DFT results

* gas-phase dissociation MoMe2⁻ → MoMe + CH3⁻: ωB97M-V//ωB97X-D3(BJ) (remark: not checked against measurements; a ground state's spin is unsure) D(0 K) 2.83 eV
* polar orthorhombic (Pca21) Hf0.5Zr0.5O2 with S on 3.12% of the anion sites, stress-free, one quasi-random Hf16Zr16O62S2 cell, single domain, axis 1 the long one and 3 along the polarization as counted from fluorite: DFT-LDA (remark: not checked against measurements) C44 79 GPa, C55 97 GPa, C66 134 GPa
* CCHCHCHC* → CCHCCHC* + H* on Co(0001): optB88-vdW//rev-vdW-DF2 (remark: not checked against measurements) reaction energy with each species adsorbed separately 0.69 eV
* 4H-silicon carbide [P6$_{3}$mc], complex formed by N at an interstitial site and F incorporated on the C sublattice, 4H polytype, charge +1, spin 1/2, on the hexagonal site of C, about Cs symmetry, nucleus: C with 4 Si at 1.87 to 1.90 Å, 2.53 Å from the atom with the most spin: DD-PBE0 on HSE06 geometries (remark: a lower, rearranged state exists) ¹³C isotropic hyperfine parameter a$_{iso}$ 30.1 MHz, ¹³C anisotropic hyperfine parameter b (A∥ = a + 2b) 10.1 MHz, Voronoi atomic spin population ρ 0.091 electrons
* Br-substituted a-HfO$_{2}$, 6.7 of the initial 6.7 OH per nm² exchanged for Br, reaction OH(surface) + HBr(g) → Br(surface) + H2O(g), 1.20 nm² cell: r2SCAN+rVV10 (remark: not checked against measurements; a rebuilt layer, which a real surface needn't reach; one patch of a glass that a learned potential made) integral reaction energy at this coverage, averaged from zero coverage -0.10 eV, average reaction energy from 5.0 per nm² to this coverage 0.42 eV
* noncrystalline Si$_{3}$N$_{4}$ having NH$_{2}$ at 4.3 per nm² and NH at 4.3 per nm², plus the surface species produced by Mo(cht)(CO)$_{3}$ → Mo(cht)(CO)$_{2}$* + CO, reaction Mo(cht)(CO)2* + H2 → Mo(cht)(CO)2(H2) (which leaves the surface), 1.16 nm² cell, gas at 10 Pa: transition-state theory on r2SCAN+rVV10 (remark: not checked against measurements; a lower path may exist; its edge-sharing tetrahedra may be unusually reactive; one patch of a glass that a learned potential made; the slab has a lower form) base-10 logarithm of the per-site net rate in s⁻¹ at 150 °C, assuming no competing reactions -8.0, base-10 logarithm of the per-site net rate in s⁻¹ at 250 °C, assuming no competing reactions -5.7, base-10 logarithm of the per-site net rate in s⁻¹ at 350 °C, assuming no competing reactions -4.2, base-10 logarithm of the per-site net rate in s⁻¹ at 450 °C, assuming no competing reactions -3.0
* second transition state in the aqueous cleavage of the Si-O bond of Si(OH)3-OB(OH)2 (a cluster model of borosilicate glass) by H3PO4, 3 further explicit waters, etchant at 1 mol/L, associative path; at this point: Si-O breaks and H transfer: ωB97M-V/SMD//B3LYP-D4 Si–O(leaving group) Wiberg bond index 0.40, net atomic charge of the silicon centre from intrinsic atomic orbitals 1.89 e, net atomic charge of the leaving O from IAO population analysis -0.76 e
* aqueous Ga-As scission with OH⁻ as the etching species (Ga(OH)$_{2}$(H$_{2}$O)-AsH$_{2}$ cluster for GaAs), 3 further explicit waters, etchant at 1 mol/L, hydrolysis: ωB97M-V/SMD//B3LYP-D4 (remark: this method missed its lab check; includes the metal's uptake of water; the metal may hold too few waters) relative Gibbs energy of the pre-reactive complex (25 °C, separated reactants as zero) -46.2 kJ/mol, relative Gibbs free energy of TS1 (Ga-O bond making, Ga-As bond breaking, 25 °C, separated reactants = 0) 36.5 kJ/mol, Gibbs energy of the intermediate relative to the separated reactants (with the bond broken and no new group other than water on the metal, 25 °C) 24.4 kJ/mol, free energy of the hydrogen-transfer transition state TS2 with respect to the isolated reactants at 25 °C 25.5 kJ/mol, relative Gibbs energy of the post-reaction complex (25 °C, separated reactants as zero) -50.5 kJ/mol
* one W atom on free-standing monolayer 1T-TiS2 with one S vacancy in the upper face, at the transition state for passing through: r2SCAN+rVV10 (remark: a lower path may be missing; the highest hop lies on one face, not in the crossing) signed height from the midplane of the layer, positive above 1.91 Å, net atomic charge of W from Bader analysis 0.42 e, μ_W (Hirshfeld) 0.99 Bohr magnetons, N↑ − N↓ 1.07 Bohr magnetons, shortest W–S interatomic distance 2.35 Å, shortest W–Ti interatomic distance 2.35 Å
* amorphous ZrO2 on amorphous Al2O3, O atom (bonded to 2 Al at 1.73 to 1.76 Å with an angle of 115°; 3.3 Å from the defect's centre; 4.7 Å into the amorphous Al2O3 from the interface) at an O vacancy (charge 0; 5.2 Å into the amorphous Al2O3 from the interface) in a stack: HSE06 ΔSCF (remark: atoms' shifts narrowly missed their lab check; one small model of the interface; includes this model's interface dipole) O 1s chemical shift from the average binding energy in the bulk-like region of the amorphous ZrO$_{2}$ in the absence of the defect 0.25 eV
* tetragonal copper dialuminide [I4/mcm], Mn incorporated on the Al sublattice: RPBE (remark: not checked against measurements) formation energy relative to the most stable Mn site in the extreme Cu-rich limit, where a native defect has zero formation energy 0.00 eV, formation energy relative to the most stable Mn site in the extreme Al-rich limit, where a native defect has zero formation energy 0.80 eV, relative formation energy of Mn (most stable site = 0) at chemical potentials midway between the two limits 0.24 eV
* amorphous In-Ga-Zn oxide (In:Ga:Zn = 4:2:3), In atom (neighbours O at 2.08, 2.08, 2.16, 2.19 and 2.22 Å; nearest metal In at 3.07 Å), defect-free, quenched sample 1: HSE06 ΔSCF on r2SCAN geometries (remark: not checked against measurements; a learned potential made the glass) In 3d binding energy relative to the average for indium in the defect-free film 0.24 eV
* otherwise clean Ge(001)-2x1 strained in plane by +1.5%, reaction SiH2* → SiH* + H* (decomposition of an adsorbed fragment; the group's H moves to a surface Ge atom that is bonded to its site) bridging neighbouring atoms of two dimers in one row (Ge and Ge), 2.64 nm² cell: HSE06-D3(BJ)//r2SCAN+rVV10 (remark: not checked against measurements; a state with two lone dangling bonds may have a lower, spin-polarized form) energy of reaction 0.29 eV
* a-SiC:H with 42 at.% H (modeled as Si$_{40}$C$_{44}$H$_{60}$), reaction Si-Si + HF → Si-F + H-Si of one molecule with one Si-Si bond, at one 2.47 Å bond picked for a low transition state, with the attacked Si bonded to 3 C and 1 Si, and the leaving Si to 3 C and 1 Si at angles of 101°, 110° and 119° to the bond: transition-state theory on r2SCAN+rVV10 (remark: not checked against measurements; the glass is a bond-switching model; other bonds change too; may be several orders of magnitude too high; no tunnelling or back reaction) decadic logarithm of the rate coefficient in s⁻¹ for a molecule in the site neighbouring the bond at 25 °C 3.1, log₁₀ of the pseudo-first-order rate constant per bond in s⁻¹, in equilibrium with gas at 1 bar and 25 °C -7.7
* gas-phase dissociation ReO(OMe) → ReO + OCH3: r2SCAN-D4//ωB97X-D3(BJ) (remark: not checked against measurements; a ground state's spin is unsure; lacks the spin-orbit correction) bond cleavage energy at 0 K 4.70 eV
* amorphous In-Ga mixed oxide with a molar In-to-Ga ratio of 1:1, O atom (bonded to 3 In; to 3 In and 1 Ga without the defect; 3.84 Å from the defect) at an O vacancy (charge +2; the missing O was bonded to 3 In; nearest metals In at 1.9 Å, In at 2.3 Å, In at 2.4 Å, In at 3.1 Å and Ga at 3.2 Å): LAK on r2SCAN geometries (remark: such values missed their lab check; a learned potential made the glass) ¹⁷O NMR quadrupolar coupling parameter C_Q 4.02 MHz
* bcc W(110) surface with one N adatom per surface cell, 114 Å² surface cell: LAK + Boltzmann transport (remark: the same calculation in r2SCAN missed its lab check) complement of the specularity parameter, 1 - p (0 for specular scattering) 0.326, one surface's contribution to (ρ − ρ$_{0}$)d in a thick film, averaged over all current directions 5.31 μΩ cm nm, excess resistivity × film thickness per surface, thick-film limit, for current flow along [001] 6.86 μΩ cm nm, excess resistivity × film thickness per surface, thick-film limit, for current flow along [1-10] 3.76 μΩ cm nm, σ$_{diff}$ per defect 33.8 Å², resistivity-thickness product increment from surface defects, per unit areal density (1 nm⁻²), referenced to the clean surface 5.52 μΩ cm nm
* the reaction CH2CCHCCH2* → CH2CCHCCH* + H* on Al-terminated RuAl(100): rev-vdW-DF2 (remark: this method missed its lab check) activation energy from the adsorbed reactant 0.95 eV
* pristine (110) surface of RuO$_{2}$, inhibitor layer of aniline (bound by aniline → C6H6N* + H*), 1.18 nm² cell, 0.9 molecules per nm²: r2SCAN+rVV10 (remark: another form of the layer is likelier) ⟨d(N–Ru)⟩ for bonds to the surface 2.03 Å, ⟨d(C–Ru)⟩ for bonds to the surface 2.44 Å, average total Bader charge of the largest chemisorbed fragment of a molecule -0.18 e, Δμ per cell vs. the uninhibited surface (positive for positive end outward) 0.49 e Å
* gas-phase dissociative ionization e⁻ + Si(O)MeCl → SiOCl + CH3⁺ + 2 e⁻: B2GP-PLYP-D3(BJ)//ωB97X-D3(BJ) (remark: not checked against measurements) thermochemical threshold at 0 K 13.36 eV
* Al3Ta [I4/mmm], Ta on Al's site paired with one Al vacancy, D022 structure: DFT (PBEsol) (remark: not checked against measurements) association energy (> 0 is attractive) for Al vacancy and Ta on Al's site 0.27 eV
* reaction Ta(NH3)Cp(CO)* → TaCp(CO)* + NH3* on N-terminated ε-TaN(10-11): rev-vdW-DF2 (remark: this method missed its lab check; the barrier may be far too high, as the path may not begin at the reactant's lowest pose) activation energy from the adsorbed reactant 0.57 eV
* gas-phase oxidative addition Ir(hfac)(CO)2 + H2 → IrH2(hfac)(CO)2, hfac: hexafluoroacetylacetonate: transition-state theory with Eckart tunneling on r2SCAN-D4//ωB97X-D3(BJ) (remark: the same calculation in ωB97M-V missed its lab check on rates; may be far slower at low pressure) log₁₀ of the rate coefficient in cm³ molecule⁻¹ s⁻¹ at 100 °C in the high-pressure limit -24.5, log₁₀ of the rate coefficient in cm³ molecule⁻¹ s⁻¹ at 200 °C in the high-pressure limit -21.8, log₁₀ of the rate coefficient in cm³ molecule⁻¹ s⁻¹ at 300 °C in the high-pressure limit -20.0, log₁₀ of the rate coefficient in cm³ molecule⁻¹ s⁻¹ at 400 °C in the high-pressure limit -18.7
* clean Rh(111), C atom (bonded to H and 2 O) of intact adsorbed HCOOH, coverage 1.01 per nm²: RPBE ΔSCF on r2SCAN+rVV10 geometries (remark: not checked against measurements; at best metastable, as a reacted form is lower) C 1s core-electron binding energy shift (ΔCEBE) relative to C attached to H and 2 O in an isolated HCOOH molecule, after adding the adsorbate-free slab's work function -3.18 eV
* amorphous phase of In-Ga-Zn-O with 3:1:1 cation stoichiometry, In atom (neighbours O at 2.00, 2.05, 2.08 and 2.14 Å; nearest metal Zn at 2.86 Å; 2.61 Å from the defect) at interstitial H (charge +1; as a hydroxyl; nearest metals In at 2.6 Å, In at 2.7 Å, In at 2.8 Å, Ga at 2.8 Å and In at 3.0 Å): HSE06 ΔSCF on r2SCAN geometries (remark: not checked against measurements; a learned potential made the glass; without the cell's charged background, about 0.2 eV higher per unit of positive charge) In 3d binding energy relative to the average for indium in the defect-free film 0.42 eV
* GaAs(110), with one OH on each top Ga and one H on each top As, etch step *Ga + *AsH2 + HCl(g) → *Ga-Cl + AsH3(g) (HCl turning AsH2 into AsH3; once the site has reacted with 1 HCl), 1.35 nm² cell: r2SCAN+rVV10 (remark: not checked against measurements; a barrierless path may exist; a better way to the gas may need less; a higher saddle may lie on the way; a lower path may exist; a surface atom is also pulled from its site; other bonds change too; the saddle covers only a later part of the step; the surface is metastable, as it has a lower form) overall activation barrier including product desorption (maximum energy increase from any state to a subsequent one) 0.73 eV
* trigonal yttrium oxyfluoride, As at an interstitial site, in the growth that favours it most, with chemical potentials relative to the elements of 0 eV for As: r2SCAN with HSE06 band edges (remark: a lower state may be missing; not checked against measurements) ΔE$_{f}$(q = +2) with the Fermi energy at the VBM 0.17 eV, ΔE$_{f}$(q = +1) with the Fermi energy at the VBM 3.32 eV, ΔE$_{f}$(q = 0) with the Fermi energy at the VBM 7.28 eV, ΔE$_{f}$(q = -1) with the Fermi energy at the VBM 10.76 eV, ΔE$_{f}$(q = -2) with the Fermi energy at the VBM 15.48 eV
* rhombohedral indium gallium zinc oxide [R3m], S incorporated on the O sublattice, on the 3a site with 1 Ga + 3 Zn neighbours at a mean 1.98 Å, in the growth that favours it most, with chemical potentials relative to the elements of -0.54 eV for S and -1.85 eV for O: r2SCAN with HSE06 band edges (remark: not checked against measurements) ΔE$_{f}$(q = +2) with the Fermi energy at the VBM -0.47 eV, ΔE$_{f}$(q = +1) with the Fermi energy at the VBM 0.37 eV, ΔE$_{f}$(q = 0) with the Fermi energy at the VBM 1.32 eV, defect formation enthalpy with the Fermi energy at midgap 1.32 eV
* methylated amorphous SiO2 (a model of SiOCH), with 2.8 Si-CH3 and 1.4 OH per nm², reaction O-H* + HfCl4 → O-HfCl3* + HCl, 1.45 nm² cell: r2SCAN+rVV10 (remark: one patch of a glass that a learned potential made; the slab may have a lower form) length of the new Hf-O bond in the product 1.90 Å
* tetragonal-phase (P4mm) BaTiO$_{3}$(001) with SrO-terminated SrRuO$_{3}$(001) top and bottom contacts shorted together, 25 cation planes thick, ending in TiO2, cubic perovskite SrRuO3 strained to fit the film, abrupt single-domain model: LDA on r2SCAN+rVV10 geometries (remark: the same calculation in HSE06 missed its lab check; a band edge is near the Fermi level in r2SCAN+rVV10, so carriers may spill into the film) electron injection barrier at the electrode from which the polarization points away 0.83 eV, electron SBH at the interface on the head side of the polarization vector 0.03 eV, Schottky barrier for holes Φ$_{Bp}$ (P away from the contact) 0.93 eV, hole barrier height for polarization directed toward the interface 1.74 eV
* CH$_{3}$O* → CH$_{3}$* + O* on the Al-terminated Al$_{3}$Ti(110) surface: optB88-vdW//rev-vdW-DF2 (remark: not checked against measurements) reaction energy with each species adsorbed separately -1.17 eV
* cubic ScNi [Pm-3m]: r2SCAN + Boltzmann transport with electron-phonon scattering (remark: this method missed its lab check) electron-phonon resistivity ρ$_{e}$-ph at T = 295 K 8.27 μΩ·cm, electron mean free path λ at 295 K, from the ρλ product and the phonon-limited resistivity 8.68 nm